At the HSE06 level, a (111)-oriented surface of monoclinic Zn₂Ge₃O₈ (C2/m, #12) (top layer O, then GeO, from the bulk band edges) shows a VBM depth below vacuum of 8.34 eV.
According to r²SCAN, the (110) surface of YZn12 (I4/mmm) (ending in half a plane of Zn over 2 Zn and 2 Zn) has a γ_surf of 1.32 J m⁻².
At the r²SCAN+rVV10 level, a (100)-oriented surface of tetragonal YTe₂ (P4/nmm, #129) (top layer half a layer of YTe₂, then YTe₂) shows a workfunction of 4.36 eV.
At the r²SCAN level, the (Mg_{In} + W_{In}) complex in c-indium oxide shows a pairing energy for Mg_{In}⁻ + W_{In}³⁺ ⇌ (Mg_{In}–W_{In})²⁺ (> 0 is attractive) of 1.27 eV.